DFT results

According to PBEsol, K2NaYI6 in R3 has a compression modulus of 13 GPa.
Experimentally, RbI (Fm-3m) has a bulk modulus of 10.6 GPa (rocksalt, 293 K). At the PET-OMAD-S (machine-learned potential) level, NaCl-type rubidium iodide shows a compression modulus of 11 GPa.
At the rVV10 level, Cr3S2 in I4/mmm shows a compression modulus of 76 GPa.
At the PET-OMAD-S (machine-learned potential) level, trigonal AuRu in P$\bar{3}$m1 shows a compression modulus of 212 GPa.
According to MACE-MPA-0 (machine-learned potential), TaAl2W6Ti3 in Imm2 has a compression modulus of 198 GPa.
According to PBEsol, hexagonal Ni$_6$SbSn in P$\bar{6}$m2 has a compression modulus of 192 GPa.
At the MACE-MPA-0 (machine-learned potential) level, tetragonal C$_4$NbTi$_4$ in I4/m shows a compression modulus of 239 GPa.
At the PET-OMat-S (machine-learned potential) level, orthorhombic Ca$_3$N$_3$Ta in Cmcm shows a compression modulus of 81 GPa.
According to PET-OMat-S+D3(BJ) (machine-learned potential), trigonal Al$_3$BrHg$_3$I$_2$S$_3$ in P31m has a compression modulus of 19 GPa.
According to PBEsol, rhombohedral Al$_3$BaH$_3$Sn$_3$Sr$_2$ in R3 has a compression modulus of 43 GPa.
According to PET-OMat-S (machine-learned potential), tetragonal CoHf$_2$ in I4/mcm has a compression modulus of 133 GPa.
At the r²SCAN level, Ti6PdAu in Pm-3 shows a compression modulus of 148 GPa.